Formula; Space group; Case; Functional; Remark; ¹⁷⁷Hf principal hyperfine coupling constant (smallest in magnitude) [MHz]; ¹⁷⁷Hf A-tensor eigenvalue of intermediate magnitude [MHz]; Hafnium-177 hyperfine interaction tensor eigenvalue farthest from zero [MHz]
monoclinic HfO2; P21/c; Cr_Hf, charge -2, spin 2, about C1 symmetry, nucleus: Hf with 7 O at 2.04 to 2.28 Å, 3.48 Å from the atom with the most spin, mean of 2 alike; hybrid DFT (HSE06); "hardly checked against measurements for such a metal; the isotropic part lacks core polarization"; 1.41; 1.46; 1.71